- ordered CdS0.5Se0.5 (P-6m2, #187): DFT-PBEsol lowest optical phonon frequency at Γ (imaginary shown as negative) 59.73 1/cm
- Pd2V2GeSi3 (Pm, #6): PET-OMat-S (machine-learned potential) lowest optical phonon frequency at Γ (imaginary shown as negative) 120.8 1/cm
- BiSbTe3, 2D sheet: WC lowest optical phonon frequency at Γ (imaginary shown as negative) 43.03 1/cm
- RbBiO2 (C2/c): DFT-PBE lowest optical phonon frequency at Γ (imaginary shown as negative) 54.37 1/cm
- trigonal tellurium (P3121, #152): DFT (LDA) lowest optical phonon frequency at Γ (imaginary shown as negative) 79.90 1/cm
- arsenic trisulfide (C2/m, #12), using the As2Se3 cell parameters: PBE+D3(BJ) lowest optical phonon frequency at Γ (imaginary shown as negative) 45.55 1/cm
- HfSnSi2O8 (I-4m2), -1.2% biaxial strain in the (001) plane: MACE-MPA-0 (machine-learned potential) lowest optical phonon frequency at Γ (imaginary shown as negative) 127.3 1/cm
- D022 MoAl3: rev-vdW-DF2 lowest optical phonon frequency at Γ (imaginary shown as negative) 192.3 1/cm
- hexagonal-diamond germanium (P63/mmc, #194), under biaxial strain of +2.4% in the (0001) plane: DFT-PBEsol lowest optical phonon frequency at Γ (imaginary shown as negative) 50.50 1/cm
- BiSbSe2I2 (Pmn21, #31): PET-OMat-S+D3(BJ) (machine-learned potential) lowest optical phonon frequency at Γ (imaginary shown as negative) 24.91 1/cm
- Zn6S5Se (P3m1, #156): DFT-PBEsol lowest optical phonon frequency at Γ (imaginary shown as negative) 37.59 1/cm, direction-averaged optical dielectric constant 6.256, zero-frequency electronic refractive index (directional average) 2.501
- ordered In0.5Sc0.5N (P3m1, #156): DFT (LDA) lowest optical phonon frequency at Γ (imaginary shown as negative) 123.6 1/cm